Within DFT-PBE, a (111) slab of Nb (film 10.5 angstroms in thickness) is found to have a calculated energy band gap of 0.00 eV. Experiment gives bulk Nb (Im-3m) a band gap of 0 eV (a metal, no gap).
The (100) surface of LiFeAs [P4/nmm] (3.8 Å film) was studied in DFT-PBEsol (remark: doubtful: it includes the strain energy of another functional's geometry), where its γ$_{surf}$ equals 1.24 J/m2.
Within DFT-PBEsol, a (11-20) slab of Al$_{4}$P$_{3}$As [R3m, #160] (film 5.9 angstroms in thickness) is found to have a conduction band minimum below the vacuum level of 5.23 eV.
fluorite SrF2 [Fm-3m] was studied in HSE06@PBE, where its calculated lowest direct bandgap equals 9.488 eV.
Within DFT-PBEsol, a (001) slab of NiLaBN [P4/nmm, #129] (film 22.4 angstroms in thickness) is found to have a vacuum work function of 2.27 eV.
Substitutional Pt on the Ir site in C15 Ir$_{2}$Sc [Fd-3m, #227] (6.25% Pt doping) was studied in DFT-PBEsol, where its electronic DOS in a window of about ±0.4 eV centered on the Fermi energy equals 0.744 states/eV per atom.
A (10-10) slab of MoVN$_{2}$ [P-3m1, #164] (film 7.3 angstroms in thickness) was studied in DFT-r2SCAN (remark: doubtful: it includes the strain energy of another functional's geometry), where its γ$_{surf}$ equals 2.33 J/m2.
A (11-20) slab of AlGaNAs [P3m1, #156] (film 7.0 angstroms in thickness) was studied in DFT-r2SCAN, where its IP equals 5.09 eV.